DFT results

1. SrPt2ZnSi2 [#164]: DFT (r2SCAN) Sr 4d projected DOS at the Fermi level (states/eV per Sr atom) 0.29, Pt 5d projected DOS at the Fermi level (states/eV per Pt atom) 0.18, Zn 3d projected DOS at the Fermi level (states/eV per Zn atom) 0.015, Si 3p projected DOS at the Fermi level (states/eV per Si atom) 0.34
2. Y7Co2Bi2 [#44]: DFT (r2SCAN) Y 4d projected DOS at the Fermi level (states/eV per Y atom) 0.67, Co 3d projected DOS at the Fermi level (states/eV per Co atom) 0.25, Bi 6s projected DOS at the Fermi level (states/eV per Bi atom) 0.012, Bi 6p projected DOS at the Fermi level (states/eV per Bi atom) 0.41